First-principles data

PBEsol gives tetragonal strontium tungstate (-1.6% strain applied along the [110] axis) a frequency of the lowest Γ-point optical mode (negative values denote imaginary frequencies) of 66.59 cm⁻¹, a ⟨ε<sub>∞</sub>⟩ of 3.640 and a zero-frequency electronic refractive index (directional average) of 1.908. Experiment gives unstrained SrWO4 (I41/a) a refractive index of 1.8618 (at 589 nm, in the basal plane). LDA predicts that silicon disulfide [#154] has a frequency of the lowest Γ-point optical mode (negative values denote imaginary frequencies) of 60.87 cm⁻¹, a ⟨ε<sub>∞</sub>⟩ of 6.586, a zero-frequency electronic refractive index (directional average) of 2.566 and an optical birefringence (extraordinary minus ordinary) of 0.181. PET-OMAD-S (machine-learned potential) predicts that Nb2AuB2 [Cmmm] has a frequency of the lowest Γ-point optical mode (negative values denote imaginary frequencies) of 92.79 cm⁻¹. r2SCAN predicts that In<sub>4</sub>Al<sub>2</sub>NAs<sub>5</sub> [#6] has a frequency of the lowest Γ-point optical mode (negative values denote imaginary frequencies) of 42.93 cm⁻¹. PBEsol predicts that In<sub>4</sub>GaSb<sub>5</sub> [#44] has a frequency of the lowest Γ-point optical mode (negative values denote imaginary frequencies) of 34.92 cm⁻¹. HSE06 predicts that IrCuZn<sub>4</sub> [#123] has a frequency of the lowest Γ-point optical mode (negative values denote imaginary frequencies) of 45.43 cm⁻¹. PBEsol predicts that ZrSi3CGe3 [R3m] has a frequency of the lowest Γ-point optical mode (negative values denote imaginary frequencies) of 50.18 cm⁻¹. PBEsol gives YLuV<sub>2</sub>O<sub>8</sub> [#119] a frequency of the lowest Γ-point optical mode (negative values denote imaginary frequencies) of 90.07 cm⁻¹, a ⟨ε<sub>∞</sub>⟩ of 4.394, a zero-frequency electronic refractive index (directional average) of 2.096 and an optical birefringence (extraordinary minus ordinary) of 0.202. HISS gives ScRhNiCu [F-43m] a frequency of the lowest Γ-point optical mode (negative values denote imaginary frequencies) of 158.9 cm⁻¹. HSE06+D3 predicts that γ-gallium selenide has a frequency of the lowest Γ-point optical mode (negative values denote imaginary frequencies) of 58.81 cm⁻¹. optB88-vdW gives B1 lead selenide ([001]–[110] shear strain: +5.4%) a frequency of the lowest Γ-point optical mode (negative values denote imaginary frequencies) of 25.61 cm⁻¹. HSE06 predicts that BaAg2Sn [R-3m] has a frequency of the lowest Γ-point optical mode (negative values denote imaginary frequencies) of 32.74 cm⁻¹. HSE06 gives MnPdNi4 [F-43m] (remark: doubtful: the run may have ended in a false, metastable or unconverged electronic or spin state) a frequency of the lowest Γ-point optical mode (negative values denote imaginary frequencies) of -190.5 cm⁻¹. r2SCAN gives Na<sub>2</sub>InSbI<sub>6</sub> [#146] a frequency of the lowest Γ-point optical mode (negative values denote imaginary frequencies) of 30.49 cm⁻¹. PET-MAD-S 1.6 (machine-learned potential) gives Y<sub>3</sub>Sc<sub>3</sub>PtSi<sub>2</sub> [#189] a frequency of the lowest Γ-point optical mode (negative values denote imaginary frequencies) of 70.45 cm⁻¹. MACE-MPA-0 (machine-learned potential) gives PbB<sub>2</sub>GeO<sub>6</sub> [#148] a frequency of the lowest Γ-point optical mode (negative values denote imaginary frequencies) of 78.29 cm⁻¹. PBEsol gives Ag2ZnSnS4 [I-42m] (+0.5% biaxial strain in the (001) plane) a frequency of the lowest Γ-point optical mode (negative values denote imaginary frequencies) of 44.42 cm⁻¹. PBEsol gives TaNbPt4Al6 [I4/mmm] a frequency of the lowest Γ-point optical mode (negative values denote imaginary frequencies) of 49.64 cm⁻¹. r2SCAN gives wurtzite magnesium selenide [#186] a frequency of the lowest Γ-point optical mode (negative values denote imaginary frequencies) of 60.29 cm⁻¹. SevenNet-l3i5 (machine-learned potential) predicts that CoPtF<sub>6</sub> [#148] (biaxial ε<sub>∥</sub> = -1.6%, (10-10) plane) has a frequency of the lowest Γ-point optical mode (negative values denote imaginary frequencies) of 110.5 cm⁻¹. HISS predicts that CoZnSb [#216] has a frequency of the lowest Γ-point optical mode (negative values denote imaginary frequencies) of 162.9 cm⁻¹. MACE-MPA-0 (machine-learned potential) gives Pt<sub>2</sub>Au<sub>3</sub> [#166] (biaxial ε<sub>∥</sub> = +2%, (0001) plane) a frequency of the lowest Γ-point optical mode (negative values denote imaginary frequencies) of 35.08 cm⁻¹. PBEsol predicts that Ca<sub>3</sub>BN<sub>3</sub> [#123] has a frequency of the lowest Γ-point optical mode (negative values denote imaginary frequencies) of 106.5 cm⁻¹, an orientation-averaged phonon thermal conductivity at 300 K of 10.24 W/(m·K), a κ<sub>lat</sub> ⊥ c at 300 K of 12.79 W/(m·K), a c-axis lattice thermal conductivity at 300 K of 5.145 W/(m·K) and a κ<sub>l</sub>,avg (300 K, no isotope scattering) of 10.49 W/(m·K). r2SCAN predicts that InAl<sub>3</sub>N<sub>3</sub>Sb [#6] has a frequency of the lowest Γ-point optical mode (negative values denote imaginary frequencies) of 66.00 cm⁻¹.